Calculated properties

When the gas-phase dissociation HfFCl3⁻ → HfCl3 + F⁻ is calculated with ωB97M-V//ωB97X-D3(BJ) (remark: not checked against measurements), the dissociation energy at 0 K is 4.53 eV. When gas-phase elimination of atomic chlorine from SnCl(OH)2⁺ yielding Sn(OH)2⁺ is calculated with ωB97M-V//ωB97X-D3(BJ) (remark: not checked against measurements), the dissociation energy at 0 K is 3.00 eV. We ran ωB97M-V//ωB97X-D3(BJ) on the gas-phase dissociation ZrF4(NMe3)⁻ → ZrF4⁻ + NMe3 (remark: not checked against measurements; the ion is at best metastable; a dipole-bound anion wouldn't show in this basis) and found that its dissociation energy at 0 K is 0.44 eV. We ran ωB97M-V//ωB97X-D3(BJ) on gas-phase fragmentation of the CoOBr⁻ anion to CoBr⁻ and atomic oxygen (remark: not checked against measurements; unsure, as CCSD(T) disagrees; a ground state's spin is unsure) and found that its dissociation energy at 0 K is 5.40 eV.